DFT results

We ran r2SCAN on HSE06 geometries on the nitrogen-iron pair (Nᵢ–Fe(Ga)) in wurtzite gallium nitride (charge -1, spin 3/2, about Cs symmetry, nucleus: Ga with 4 N at 1.92 to 1.96 Å, 3.06 Å from the atom with the most spin, mean of 2 alike) and found that its ⁶⁹Ga nuclear quadrupole coupling eQV_zz/h is -10.8 MHz and its site spin magnetisation (Voronoi-cell integration) is 0.006 electrons.